Simulation summary

At the RPBE//rev-vdW-DF2 level, Si2H6* dissociation into SiH3SiH2* and H* on Si-terminated Mo3Si(110) with 17.0 preadsorbed O atoms per nm² (lateral cell area: 1.35 nm²) (remark: the layer has a lower arrangement that the search missed; the barrier may be too high, as the path starts above the reactants' lowest state; the surface itself rearranges; counts from the reactant's rearranged layer; the top may be too high, as its layer is in a higher form than the reactant's; the search may have missed a lower arrangement of the layer; may include a further rebuilding of the surface; it binds differently on the clean surface) shows a transition-state energy relative to that on the clean surface, both referenced to the gas phase of 5.33 eV.

At the PBEsol on r2SCAN geometries level, Nb_Si in Ni3Si [Pm-3m] (chemical potentials bounded by the elemental phases or spontaneous vacancy formation, competing compounds not considered) (remark: not checked against measurements) shows a heat of solution of bulk niobium at the Ni-rich limit of -0.91 eV and a heat of solution of bulk niobium at the Si-rich limit of 1.20 eV.

According to LAK ΔSCF on r2SCAN geometries, an O atom (neighbours In at 2.11 Å (which has 6 O), In at 2.18 Å (4 O), In at 2.24 Å (5 O), In at 2.52 Å (7 O); 3.46 Å from the defect) at an O vacancy holding one H (charge -1; as H on metal; the missing O was bonded to 2 In and 2 Ga; nearest metals In at 1.6 Å, In at 2.0 Å, Ga at 2.2 Å, Ga at 3.0 Å and Ga at 3.3 Å) in amorphous In-Ga oxide (In:Ga = 2:1) (remark: not checked against measurements; a learned potential made the glass; it may ionize in a larger cell; metals trap two of the electrons, and in HSE06 such forms are almost never as stable as charge +1; includes a lasting rearrangement of the glass; without the cell's charged background, about 0.2 eV higher per unit of positive charge) has an O 1s XPS binding energy shift vs. the mean over O atoms in the defect-free film of -1.27 eV.

At the ωB97M-V//ωB97X-D3(BJ) level, the gas-phase ion-pair formation e⁻ + SeH(NEt2) → SeH⁻ + NEt2⁺ (rearranged) + e⁻ (remark: not checked against measurements) shows a reaction threshold energy from thermochemistry at 0 K of 4.96 eV.

According to rev-vdW-DF2, the reaction tmeda* → CH3N(CH2)CH2CH2N(CH3)CH3* + H* on Al-terminated NiAl(100) (tmeda: tetramethylethylenediamine) (remark: this method missed its lab check) has an E_TS − E_IS, with the adsorbed reactant as initial state of 1.21 eV and a transition-state energy referenced to the vapour-phase reactant of -0.53 eV.

At the RPBE//r2SCAN+rVV10 level, the etch step (*N)3Si(NH2) + HCl(g) → (*N)2SiCl(NH2) + *NH (HCl breaking the Si-N back bond) on amorphous Si3N4 with 4.3 NH2 and 4.3 NH per nm² (initial d(Si–N) = 1.73, 1.73, 1.79, 1.79 Å at one Si site, 1.16 nm² supercell) (remark: not checked against measurements; one patch of a glass that a learned potential made; one site of one small amorphous model; the surface is metastable, as it has a lower form) shows a ΔE (separated reactants → product, best site) of -0.89 eV.

At the rev-vdW-DF2 level, the band of the Si-Cl stretch of Cl bonded to Si (one mode per cell) at the reacting site before the step Cl* + H* → HCl(g) (at neighbouring atoms of two dimers in one row (Si-Cl and Sn-H)) on otherwise pristine 2×1-reconstructed silicon (001) surface (A_cell = 2.4 nm²) shows a mean bond distance of the stretching bonds of 2.093 Å.

At the r2SCAN+rVV10 on rev-vdW-DF2 geometries level, an ordered monolayer of the aminosilane C11H19NSi (O-H* + R-SiMe2(NMe2) → O-SiMe2R* + HNMe2, R = benzyl) on 4H-SiC(0001), with one OH on each top Si atom (2.44 molecules per nm², 1 per cell) (remark: not checked against measurements; on the hexagonally stacked one of this polytype's two terraces) shows a per-molecule reaction energy ΔE_r (from the uncoated surface and gaseous reactant, ΔE_r < 0 favorable) of -0.46 eV.

According to HSE06 on r2SCAN+rVV10 geometries, wz-Al0.75Sc0.25N with Si and compensating vacancies on 6.25% and 2.08% of the cation lattice sites, respectively (film orientation (0001), +3% biaxial strain, single quasi-random Al32Sc12Si3N48 supercell, lowest unconstrained path located for switching 48 formula units) (remark: not checked against measurements) has a ferroelectric switching energy barrier of 47.8 meV per formula unit.

According to DFT-LDA, an antiparallel bilayer of ZnBr2 in the CdI2 structure undergoing interlayer sliding from AbC AcB to AbC BaC stacking (stacking listed bottom to top, anions in uppercase) (remark: not checked against measurements) has a formation energy of a shear domain wall within the FK model of 0.410 eV/nm, a tensile domain-wall energy per unit length in the FK model of 0.721 eV/nm and a domain wall width w_tensile (FK model) of 6.01 nm.

According to TASK on r2SCAN geometries, CdTe:Sb (F-43m, N_Sb = 9.0×10²⁰ cm⁻³, 6.25% of Te sites) (ordered doping with neutral centers, lattice parameters constrained to undoped r2SCAN+rVV10 values, excluding spin-orbit coupling) (remark: not checked against measurements; the mass is rough, as the band is strongly mixed) has a band velocity at the Fermi surface normalized to the undoped band's (corrected for the dopant array's band folding) of 1.02.

According to r2SCAN-D4/SMD//B3LYP-D4 with no outer waters and a literature proton hydration energy, the aqueous reduction reaction [Ni(NH3)4(H2O)2]³⁺ + e⁻ ⟶ [Ni(NH3)4(H2O)2]²⁺ (remark: the same calculation in ωB97M-V/SMD missed its lab check; the method's mean absolute error on like measurements is 0.26 V) has an E⁰ vs. standard hydrogen electrode of 1.35 V.

According to LAK on r2SCAN geometries, an O atom (bonded to 2 Ga and 1 Zn at 1.81 to 1.94 Å) (the higher in coupling of 2 such) in a-In–Ga–Zn–O with cation ratio In:Ga:Zn = 1:4:1 (pristine, quenched model 4) (remark: such values missed their lab check; a learned potential made the glass) has a ¹⁷O C_Q of 5.03 MHz.

At the DFT (PBEsol) level, Cu in place of an interfacial Ni atom in the NiAl(110)/Ru(0001) coincidence cell (solute coverage 1 atom per 0.93 nm², 8:15 coincidence cell, 30° rotation, Ru strained -0.2% and -2.2%) (remark: the same calculation in r2SCAN missed its lab check; an idealized interface, with no sites tried inside the Ru; the conductor would break within itself first) shows a Rice-Wang strengthening energy per solute atom (positive = strengthening, negative = embrittling), solute remaining on the NiAl surface of -0.02 eV.

According to r2SCAN+rVV10, α-In2Se3-type AlGaSe3 QL, atomic order Se-Al-Se-Ga-Se (bottom first) (relaxed from a polar seed structure with metal-anion tetrahedra below and octahedra above) (remark: not checked against measurements; another form is lower than the polar one) has a thickness d (outermost atomic plane to outermost atomic plane) of 6.26 Å, a height of the central anion layer above the metals' mean position of 0.336 Å, a vertical 2D polarization (up is positive) of -12.59 pC/m and an electrostatic potential difference (top vacuum minus bottom vacuum) of -1.422 V.

According to G0W0 from r2SCAN + r2SCAN relaxation energies, interstitial Ag in HfZrO4 [P-1] (an ordered alloy) (remark: a lower state may be missing; less sure for a partly filled d or f shell; the carriers may be the host's own; the host's gap may be too narrow; not converged with the cell's size; not checked against measurements) has a (2+/+) defect level above the top of the valence band of 1.44 eV and a (+/-) defect level above the top of the valence band of 4.80 eV.

According to DFT (r2SCAN), heavily indium-doped 4H-SiC (P6_3mc) with 0.781% carbon-site substitution (3.8×10²⁰ cm⁻³) (neutral dopant superlattice, h site with 4 Si nearest neighbors, lattice fixed at the undoped r2SCAN value, 3m site) (remark: not checked against measurements; another form is close in energy, and other methods may prefer it) has a ⟨d_NN⟩ around In of 2.286 Å, a smallest interatomic separation between In and its nearest neighbors (NN) of 2.274 Å, a longest bond length around In of 2.290 Å, an off-site displacement of the indium atom of 0.04 Å, a spin magnetic moment per dopant atom of 0.99 Bohr magnetons and a mean NN distance d_NN of the replaced atom (undoped host) of 1.886 Å.

At the DFT (r2SCAN) level, Ti_B in c-BAs (N↑ − N↓ equivalent to 0 μB at q = +1 and 1 μB at q = 0, higher-lying local minimum at q = 0) (remark: it has rearranged away from the named sites; such values missed their lab check) shows a lattice relaxation energy in charge state +1, starting from the relaxed structure of charge state 0 of 0.21 eV, an electron–phonon coupling strength (Huang–Rhys factor) in charge state +1, from the geometry of charge state 0 of 11, an effective vibrational energy ħΩ of the charge +1 state along the +1/0 configuration coordinate of 18 meV, a lattice relaxation energy in charge state 0, starting from the relaxed structure of charge state +1 of 0.14 eV, an electron–phonon coupling strength (Huang–Rhys factor) in charge state 0, from the geometry of charge state +1 of 9.9 and an effective vibrational energy ħΩ of the charge 0 state along the +1/0 configuration coordinate of 14 meV.

At the RPBE molecular dynamics level, one impact of a neutral 35 eV Ar atom on GaN(0001) carrying 3 Cl per 4 outermost Ga (θ_i = 0°, b = 1.42 Å from Cl at +1.8 Å and 0.16 Å from Ga at −0.1 Å relative to the top, T_slab = 0 K) (remark: not checked against measurements; one trajectory, not a mean) shows a number of original slab bonds still broken between the remaining atoms after relaxation of 6 and a count of newly formed bonds among the remaining slab atoms after relaxation of 6.

At the harmonic transition-state theory on optB88-vdW//rev-vdW-DF2 level, the reaction Si3H8* → SiH3SiHSiH3* + H* on Si-terminated IrSi(011) (axes b < a < c) precovered with 5.1 F per nm² (lateral cell area: 1.57 nm²) (remark: the same calculation in rev-vdW-DF2 missed its lab check on clean surfaces' barriers; a bond is so stretched that an adsorbate may be little more than its pieces; an adsorbed state may be short-lived; the saddle is mainly another motion than the bond's breaking) shows a log10 of the reverse reaction rate per site in s⁻¹ at unit coverages and 300 °C of 0.7.

At the optB88-vdW//rev-vdW-DF2 level, adsorbed N2H4 on Ru(10-15) (cyclopentadienyl precoverage 1.8 nm⁻²) (lateral cell area: 1.69 nm²) (remark: the same calculation in rev-vdW-DF2 missed its lab check on clean surfaces; the clean surface's cell may differ in width) shows a weakening of adsorption relative to the clean surface (positive if weaker) of 0.34 eV.

At the DFT (r2SCAN) level, an O atom (bonded to 1 In, 1 Ga and 2 Zn; 2.72 Å from the defect) at an O vacancy holding one H (charge -1; as H on metal; the missing O was bonded to 1 In and 3 Zn; nearest metals Zn at 1.7 Å, Zn at 1.9 Å, In at 2.0 Å, Zn at 2.1 Å and Zn at 3.3 Å) in a-In–Ga–Zn–O with cation ratio In:Ga:Zn = 3:1:2 (remark: not checked against measurements; a learned potential made the glass; it may ionize in a larger cell; metals trap two of the electrons, and in HSE06 such forms are almost never as stable as charge +1; without the cell's charged background, about 0.2 eV higher per unit of positive charge; with the core hole its sign may differ) shows an O 1s XPS binding energy shift (initial-state approximation) referenced to the mean of all O sites in the defect-free film of 0.08 eV and an initial-state chemical shift of the O 1s XPS binding energy from the same atom's defect-free value of 0.24 eV.

According to ωB97M-V//r2SCAN+rVV10, the reaction O-H* + Ti(C5Me5)(OMe)3 → O-Ti(OMe)3* + C5Me5H (first ligand exchange) on hydroxylated anatase TiO2(001), with 4.7 terminal OH per nm² (1.28 nm² cell) (remark: r2SCAN+rVV10 missed its lab check on barriers; a barrierless path may exist; a lower path may exist) has an activation barrier relative to the adsorbed state of 1.66 eV, an E_TS − E(separated reactants) of 0.32 eV, an energy barrier of the reverse surface reaction, from adsorbed products of 0.86 eV and an E_a,overall incl. desorption (largest energy increase from any state to a later one) of 1.66 eV.

According to DFT (PBEsol), the band of the symmetric C-H stretch of CH2 bonded to C and Si (one mode per cell) at the reacting site before the step O-H* + O-Si(nPr)Cl2* → (O)2Si(nPr)Cl* + HCl (earlier: Si(nPr)Cl3 binds at O-H and loses Cl as HCl) on OH-terminated amorphous SiO2 (4.1 OH nm⁻²) (A_cell = 1.5 nm²) (remark: one small patch, and a learned potential made the glass) has a mean bond distance of the stretching bonds of 1.109 Å.